Simulation summary

1. half-Heusler LiAlSi(110): r2SCAN r²SCAN adsorption energy E_ads of molecularly adsorbed H₂ -0.08 eV
2. Nb₁₁Ga₄(101̄) [P2/m]: r2SCAN r²SCAN adsorption energy E_ads of molecularly adsorbed H₂ -0.45 eV
3. Y4Al2O9 [P21/c], (001) surface: r2SCAN r²SCAN adsorption energy E_ads of molecularly adsorbed H₂ -0.20 eV
4. Zr₂InC MAX phase(0001): r2SCAN r²SCAN adsorption energy E_ads of molecularly adsorbed H₂ -0.23 eV